First-principles data

r2SCAN run on Co3Pt2Pd2 in I4/mmm, #139 finished: density of states within about 0.2 eV of the Fermi level = 0.944 states/eV per atom, spin polarisation near the Fermi level = -59.77 %, largest spin moment on one atom = 2.064 μB